Calculated properties

ordered In0.625Ga0.375P (Cm, monoclinic), neutral O at an interstitial site, 32-atom supercell, referenced to the pure elements
functional: r²SCAN+rVV10
remark: doubtful: it includes the strain energy of another functional's geometry
formation energy: -1.79 eV

CdZn6Te7 (R3m), neutral Te vacancy (site 5 of 7), 42-atom cell, from the pure elements
functional: PBEsol
formation energy: 3.03 eV

ordered Sn0.5Ge2Si0.5N4 (I-4, tetragonal), neutral N monovacancy (next to 2 Ge and 1 Si), 28-atom supercell, referenced to the pure elements
functional: PBEsol
formation energy: 3.13 eV

SrYAgSTe2 (Cmcm), neutral Ag-on-Y antisite, 36-atom cell, from the pure elements
functional: r2SCAN
formation energy: 5.69 eV

RuCo2Ni3Al6 (I4mm), neutral Al vacancy (site 2 of 3), 24-atom cell, from the pure elements
functional: PET-OMat-S (machine-learned potential)
formation energy: 2.71 eV

Ba3Ga5 (P63/mmc), neutral Ga vacancy (4-fold site), 32-atom cell, Ga-rich
functional: r²SCAN+SOC
remark: doubtful: it includes the strain energy of another functional's geometry
formation energy: 1.61 eV

HfAuAg (I4mm), neutral Ag vacancy, 27-atom cell, from the pure elements
functional: PBEsol
formation energy: 1.12 eV

ordered Cd0.25Zn0.75S0.75Te0.25 (Cm, monoclinic), neutral Zn monovacancy (site 1 of 3), 32-atom supercell, referenced to the pure elements
functional: LDA
remark: doubtful: it includes the strain energy of another functional's geometry
formation energy: 2.55 eV

alpha-K3NiO2, neutral interstitial Ni, 24-atom supercell, referenced to the pure elements
functional: r²SCAN+rVV10
remark: doubtful: it includes the strain energy of another functional's geometry
formation energy: 1.76 eV

ordered GaTe0.25Se0.75 (P2_1/m, monoclinic), neutral interstitial Ga, 32-atom supercell, referenced to the pure elements
functional: LDA
remark: doubtful: it includes the strain energy of another functional's geometry
formation energy: 1.16 eV

CoSO4 (Pnma, orthorhombic), neutral O monovacancy (1-fold site), 48-atom supercell, referenced to the pure elements
functional: HSE06
remark: not the ground state; doubtful: it includes the strain energy of another functional's geometry
formation energy: 2.99 eV

AgNi2GaF8 (Cmmm, orthorhombic), neutral F monovacancy (2-fold site), 24-atom supercell, referenced to the pure elements
functional: HSE06
remark: doubtful: it includes the strain energy of another functional's geometry
formation energy: 4.38 eV

TaWS3Te (P1, triclinic), neutral Te on the Ta site (6-fold site), 24-atom supercell, referenced to the pure elements
functional: r²SCAN+rVV10
formation energy: 6.25 eV

YCu2Sb2S2O4 (I4/mmm), neutral Cu vacancy, 44-atom cell, from the pure elements
functional: rVV10
formation energy: 0.72 eV

WRu3Si2 (P4/mmm, tetragonal), neutral W monovacancy, 24-atom supercell, referenced to the pure elements
functional: HSE06
remark: doubtful: it includes the strain energy of another functional's geometry
formation energy: 3.15 eV

NbSiC2 (Pmn2_1, orthorhombic), neutral Nb monovacancy, 32-atom supercell, referenced to the pure elements
functional: PET-OMAD-S (machine-learned potential)
formation energy: 3.35 eV